DFT results

## K atom occupying an W site in amorphous W₃₉Si₂₃N₃₈, mean over sites
r²SCAN results
remark: not checked against measurements; a learned potential made the glass
substitution energy (against bulk K and bulk W): 2.51 eV

## substitutional B at the Ti site 0.4 Å below the Si/Ti-terminated TiSi(210) surface, axes b < c < a, B relaxes off the site
BEEF-vdW on rescaled rev-vdW-DF2 geometries results
remark: the same calculation in rev-vdW-DF2 missed its lab check on pure metals
substitution energy (B taken from gaseous BH3 minus 3/2 H2, Ti returned to solid Ti): 1.50 eV
segregation energy (from the like site 5.1 Å deep, negative if this site is favored): -1.44 eV

## one Ir dopant at a first-layer Rh lattice site of the Rh(111) slab
BEEF-vdW on rescaled rev-vdW-DF2 geometries results
remark: the same calculation in rev-vdW-DF2 missed its lab check on pure metals
substitution energy (Ir taken from solid Ir, Rh returned to solid Rh): 0.09 eV
segregation energy (from the like site 4.3 Å deep, negative if this site is favored): 0.15 eV

## Ga atom occupying an Ta site in amorphous Ta₅₀C₂₅N₂₅, mean over sites
PBEsol on r2SCAN geometries results
remark: not checked against measurements; a learned potential made the glass
substitution energy (against bulk Ga and bulk Ta): 2.25 eV